| Compound | Space group | Functional | Colour CIELAB (L*) | Colour CIELAB (a*) | Colour CIELAB (b*) | Colour CIELAB (C*) |
|---|---|---|---|---|---|---|
| Nb6WPt | I4/mmm | r2SCAN | 84 | 1 | 4 | 5 |
| Ca2PdSi3 | Fmmm | r2SCAN | 70 | -1 | 2 | 2 |
| TiTa3Mn4 | P4/mmm | r2SCAN | 81 | 0.00 | -2 | 2 |
| Ca2Ni4AlGe3 | P-4m2 | r2SCAN | 80 | -2 | 8 | 9 |